Calculated properties

Crystal, Symmetry, Functional, Result
Sc3TeSe2, #71, DFT-r2SCAN, PDOS(EF) of scandium 3d orbitals per eV per atom of Sc 1.12; PDOS(EF) of tellurium 5s orbitals per eV per atom of Te 0.012; PDOS(EF) of tellurium 5p orbitals per eV per atom of Te 0.076; PDOS(EF) of selenium 4p orbitals per eV per atom of Se 0.061
Au8Ga2Si, C2/m, DFT-r2SCAN, total DOS at the Fermi energy calculated with SOC 0.28 per eV per atom
Rb2LiAgF6, #225, DFT-r2SCAN, first-neighbor distance r(Li–F) 2.08 Å; first-neighbor distance r(Ag–F) 2.09 Å; first-neighbor distance r(Rb–F) 2.95 Å
ScMnSi, P4/nmm, DFT-r2SCAN, ε2 at 0.5 eV excluding the intraband (Drude) term 26; ε2 at 0.75 eV excluding the intraband (Drude) term 31; ε2 at 1 eV excluding the intraband (Drude) term 29; ε2 at 1.25 eV excluding the intraband (Drude) term 27; ε2 at 1.5 eV excluding the intraband (Drude) term 23; ε2 at 2 eV excluding the intraband (Drude) term 17
YNi4Zn8, #139, DFT-r2SCAN, average Bader volume of Y 14.8 Å^3; average Bader volume of Ni 13.4 Å^3; average Bader volume of Zn 13.8 Å^3
Ni3RuB2, #12, DFT-r2SCAN, density of states at the Fermi energy 0.67 per eV per atom
Rb2AuPuO6, #139, DFT-r2SCAN, mh (∥ ab) 0.78 mₑ
EuHfP2, #166, DFT-r2SCAN, total magnetic moment per atom 0.00 μ_B/atom
C18H11O7PRe2, #2, r2SCAN+rVV10, mean Bader effective charge QB of Re 1.15 e; mean Bader effective charge QB of H 0.08 e; mean Bader effective charge QB of C 0.19 e; mean Bader effective charge QB of P 1.81 e; mean Bader effective charge QB of O -1.20 e
CsKThBr6, #163, r2SCAN+rVV10, electric field gradient Vzz at Br 7.09 ×10²¹ V/m²; quadrupole asymmetry parameter for bromine 0.25; magnitude of the Br quadrupole coupling constant 52.9 MHz; highest zero-field quadrupole resonance frequency of the Br nuclei 26.7 MHz
Sr3Lu(BO3)3, #148, DFT-r2SCAN, atomic volume 12.7 Å³ per atom
Ba2MnZn2As2O2, I4/mmm, DFT-r2SCAN, single-crystal elastic constant C11 138 GPa; single-crystal elastic constant C12 66.5 GPa; single-crystal elastic constant C13 39.0 GPa; single-crystal elastic constant C33 80.5 GPa; single-crystal elastic constant C44 47.5 GPa; single-crystal elastic constant C66 58.2 GPa
C4H5N3O5, Cmc21, r2SCAN+rVV10, calculated bandgap 2.40 eV
HfTaC2, #123, DFT-r2SCAN, magnitude of the Ta quadrupole coupling constant 577 MHz; highest zero-field quadrupole resonance frequency of the Ta nuclei 124 MHz
Ag2PO4, I4/mmm, DFT-r2SCAN, total magnetic moment per atom 0.10 μ_B/atom
(NH3OH)2SiF6·2H2O, #15, r2SCAN+rVV10, electric field gradient Vzz at N 8.97 ×10²¹ V/m²; quadrupole asymmetry parameter for nitrogen 0.16; magnitude of the N quadrupole coupling constant 4.43 MHz; highest zero-field quadrupole resonance frequency of the N nuclei 3.50 MHz; electric field gradient Vzz at Si -0.64 ×10²¹ V/m²; quadrupole asymmetry parameter for silicon 0.00